Simulation summary

Pt on the B site in w-boron nitride (on 1 of 24 sublattice sites) was studied in r2SCAN meta-GGA, where its lattice parameter a equals 2.605 angstrom, its lattice parameter c equals 4.234 angstrom, its average distance from the dopant site to its 4 nearest neighbors equals 1.956 angstrom and its ΔV/V (per-atom volumes) equals 5.208 %.
Within HSE06+D3, PoHgSe2 (C2/m) is found to have a lattice parameter a of 8.027 angstrom, a lattice constant b of 4.065 angstrom, a lattice parameter c of 7.494 angstrom, a theoretical density of 8.104 g/cc, a mean nearest-neighbour distance of 2.601 angstrom and a conventional unit cell angle β of 108.0 °.
Within r2SCAN meta-GGA, Bi on the Al site in CsCl-type ruthenium aluminide (on 1 of 16 sublattice sites) is found to have a lattice parameter a of 3.006 angstrom, an average distance from the dopant site to its 8 nearest neighbors of 2.649 angstrom and a ΔV/V (per-atom volumes) of 2.373 %.
Within r2SCAN meta-GGA, Zn on the Ga site (site 1 of 2) in MnGa2S2Se2 (C2) (on 1 of 10 sublattice sites) is found to have a lattice parameter a of 7.804 angstrom, a lattice constant b of 10.57 angstrom, a lattice parameter c of 5.502 angstrom, an average distance from the dopant site to its 4 nearest neighbors of 2.390 angstrom and a ΔV/V (per-atom volumes) of -0.504 %.
Hg on the In site in intermetallic Ta7In (Cmmm) (x_Hg = 16.7%) was studied in r2SCAN meta-GGA, where its lattice parameter a equals 6.594 angstrom, its lattice constant b equals 13.11 angstrom, its lattice parameter c equals 3.399 angstrom, its average distance from the dopant site to its 14 nearest neighbors equals 3.114 angstrom and its ΔV/V (per-atom volumes) equals -0.255 %.
Pt9AlSn2 (P4/mmm) was studied in r2SCAN meta-GGA, where its lattice parameter a equals 3.981 angstrom and its lattice parameter c equals 11.94 angstrom.
Within r2SCAN meta-GGA, Ti substituting for V in CoVO4 (C2/m) (1 in 6) is found to have a lattice parameter a of 11.65 angstrom, a lattice constant b of 3.676 angstrom, a lattice parameter c of 6.248 angstrom, an average distance from the dopant site to its 2 nearest neighbors of 1.769 angstrom and a ΔV/V (per-atom volumes) of 0.704 %.
Sb on the Si site in Ba3SiO5 (tribarium silicate) (P-43m) (on 1 of 4 sublattice sites) was studied in r2SCAN meta-GGA, where its lattice parameter a equals 5.556 angstrom, its average distance from the dopant site to its 4 nearest neighbors equals 1.973 angstrom and its ΔV/V (per-atom volumes) equals 3.745 %.
Within r2SCAN meta-GGA, Ni on the Ir site in intermetallic Mg4IrPtSn2 (P-6m2) (on 1 of 4 sublattice sites) is found to have a lattice parameter a of 4.559 angstrom, a lattice parameter c of 8.535 angstrom, an average distance from the dopant site to its 11 nearest neighbors of 2.865 angstrom and a ΔV/V (per-atom volumes) of -0.650 %.
Within r2SCAN meta-GGA, MoRh6Sn (P4/mmm) is found to have a lattice parameter a of 3.875 angstrom, a lattice parameter c of 7.789 angstrom, a theoretical density of 11.82 g/cc, a mean nearest-neighbour distance of 2.691 angstrom and an average nearest-neighbor distance around Sn (CN = 12) of 2.793 angstrom.
Nb on the W site in Zr3WN6 (zirconium tungsten nitride) (Cmc21) (on 1 of 4 sublattice sites) was studied in r2SCAN meta-GGA, where its lattice parameter a equals 8.617 angstrom, its lattice constant b equals 10.89 angstrom, its lattice parameter c equals 5.322 angstrom, its average distance from the dopant site to its 4 nearest neighbors equals 1.932 angstrom and its ΔV/V (per-atom volumes) equals -0.122 %.
Within r2SCAN meta-GGA, Au on the Ag site (site 1 of 4) in intermetallic Ag5Al7 (Pm) (on 1 of 10 sublattice sites) is found to have a lattice parameter a of 6.282 angstrom, a lattice constant b of 3.864 angstrom, a lattice parameter c of 8.734 angstrom, an average distance from the dopant site to its 12 nearest neighbors of 2.878 angstrom and a ΔV/V (per-atom volumes) of 0.054 %.